Calculated properties

DFT (LDA) gives AuTlCl4 (space group No. 12) an average electron effective mass of 0.95 m₀.

r²SCAN+rVV10 predicts that ordered MoOI0.5Cl3.5 (space group No. 1) has an average electron effective mass of 1.44 m₀.

DFT-PBEsol gives ordered MgSe0.125Te0.875 (space group No. 42) ((100) biaxial strain, ε = -1.5%) an average electron effective mass of 0.18 m₀.

r²SCAN+D4 predicts that C8H6O2 (space group No. 14) has an average electron effective mass of 2.90 m₀.

HSE06+D3(BJ) predicts that acetonitrile (space group No. 14) has an average electron effective mass of 2.01 m₀.

r²SCAN+D3(BJ)-ATM gives C5H4N2S2 (space group No. 11) an average electron effective mass of 1.46 m₀.

rev-vdW-DF2 gives CuNCO (space group P21/m) (remark: doubtful: it relaxed to a cell whose proportions differ from the given one's by over 8%) an average electron effective mass of 1.21 m₀.

rev-vdW-DF2 predicts that HfPt2Se6 (space group No. 12) has an average electron effective mass of 0.57 m₀.

DFT-PBEsol predicts that alpha-cristobalite germanium dioxide (space group No. 92) (-2.4% [110] uniaxial strain, lateral dimensions fixed) has an average electron effective mass of 0.44 m₀.

DFT-r2SCAN gives ordered In0.75Ga0.25PO4 (space group No. 5) an average electron effective mass of 0.31 m₀.

DFT-r2SCAN gives Li3NbS3Se (space group No. 160) an average electron effective mass of 1.82 m₀.

OFR2 gives Li2BaCrO4 (space group No. 121) an average electron effective mass of 1.60 m₀.

DFT-PBEsol predicts that PbCd4S5 (space group No. 160) has an average electron effective mass of 0.22 m₀.

DFT-HSE06 gives orthorhombic ZnSiN2 (space group Pna21) (+1.5% shear strain between [001] and [100]) an average electron effective mass of 0.35 m₀.

DFT-r2SCAN gives ordered CuIn0.25Ga0.25Al0.5S2 (space group No. 38) (+2% [100] uniaxial strain) an average electron effective mass of 0.22 m₀.

DFT-PBEsol predicts that BaSF (space group No. 12) has an average electron effective mass of 1.57 m₀.

DFT-r2SCAN predicts that Mg3P2O8 (space group No. 64) ((001) biaxial strain, ε = +1%) has an average electron effective mass of 0.44 m₀.

DFT-r2SCAN predicts that Fr3NaBrCl3 (space group No. 38) has an average electron effective mass of 0.39 m₀.

DFT-PBEsol gives Ba2PbGe2O7 (space group No. 139) (P = 10 GPa) an average electron effective mass of 0.51 m₀.

DFT (LDA) gives W3S2Se4 (space group P3m1) an average electron effective mass of 0.40 m₀.

SCAN+rVV10 predicts that Na2SnCl4 (space group No. 65) (remark: doubtful) has an average electron effective mass of 0.67 m₀.

r²SCAN+D3(BJ) predicts that C10H10F6ClN2P (space group No. 12) (applied [100]–[010] shear of +4.5%) (remark: doubtful) has an average electron effective mass of 3.56 m₀.

mBJ predicts that magnesium cyanamide (space group No. 166) ((11-20) biaxial strain, ε = -0.5%) (remark: doubtful) has an average electron effective mass of 1.00 m₀.

r²SCAN+rVV10 gives ordered Sn0.25Ge0.75Se0.5Te0.5 (space group No. 160) (-2.25% [1-100] uniaxial strain) (remark: doubtful: the gap is so narrow that the bands may be inverted) an average electron effective mass of 0.24 m₀.